{"formula": "rhombohedral Sr2AsCl", "sg": "#166", "xc": "DFT-LDA", "ΔH_f [eV atom⁻¹]": -1.94}
{"formula": "monoclinic ordered InTa0.5Nb0.5O4", "sg": "#3", "xc": "DFT-LDA", "remark": "doubtful: it includes the strain energy of another functional's geometry", "ΔH_f [eV atom⁻¹]": -2.66}
{"formula": "rhombohedral AlPt2Ba2", "sg": "#166", "xc": "PET-OMat-S (machine-learned potential)", "ΔH_f [eV atom⁻¹]": -0.77}
{"formula": "orthorhombic NiTaP", "sg": "#62", "xc": "GGA-PBEsol", "ΔH_f [eV atom⁻¹]": -0.87}
{"formula": "hexagonal In3Pt2RhLa3", "sg": "#189", "xc": "HSE06 hybrid DFT", "remark": "doubtful: it includes the strain energy of another functional's geometry", "ΔH_f [eV atom⁻¹]": -1.06}
{"formula": "rhombohedral In4HgAs4Se", "sg": "#160", "xc": "HSE06 hybrid DFT", "remark": "doubtful: it includes the strain energy of another functional's geometry", "ΔH_f [eV atom⁻¹]": -0.37}
{"formula": "CaLaCuTe3", "sg": "P21/m", "xc": "MACE-MPA-0 (machine-learned potential)", "ΔH_f [eV atom⁻¹]": -1.22}
{"formula": "monoclinic ordered In0.375Ga0.125Al0.5Sb0.125As0.875", "sg": "#6", "xc": "vdW-DF2", "ΔH_f [eV atom⁻¹]": -0.38}
{"formula": "orthorhombic ordered SrCaSi0.5Ge0.5", "sg": "#74", "xc": "SevenNet-l3i5 (machine-learned potential)", "ΔH_f [eV atom⁻¹]": -0.50}
{"formula": "monoclinic K2TeBr4I2", "sg": "#12", "xc": "MACE-MPA-0 (machine-learned potential)", "ΔH_f [eV atom⁻¹]": -1.11}
{"formula": "cubic Mn2NbHf", "sg": "#225", "xc": "SevenNet-0 (machine-learned potential)", "ΔH_f [eV atom⁻¹]": -0.15}
{"formula": "tetragonal ordered LaP0.2Sb0.8", "sg": "#139", "xc": "HSE06 hybrid DFT", "remark": "doubtful: it includes the strain energy of another functional's geometry", "ΔH_f [eV atom⁻¹]": -1.54}
{"formula": "rhombohedral AlCu2Ni", "sg": "#160", "xc": "DFT-LDA", "remark": "doubtful: it includes the strain energy of another functional's geometry", "ΔH_f [eV atom⁻¹]": -0.08}
{"formula": "Ba3Ru4Ga4", "sg": "I-43m", "xc": "r²SCAN+SOC", "ΔH_f [eV atom⁻¹]": -0.27}
{"formula": "tetragonal ordered MgSn0.5Si0.5P2", "sg": "#82", "xc": "vdW-DF-cx", "remark": "doubtful: it includes the strain energy of another functional's geometry", "ΔH_f [eV atom⁻¹]": -0.36}
{"formula": "monoclinic BiBaO3", "sg": "#12", "xc": "rSCAN", "remark": "doubtful: it includes the strain energy of another functional's geometry", "ΔH_f [eV atom⁻¹]": -2.04}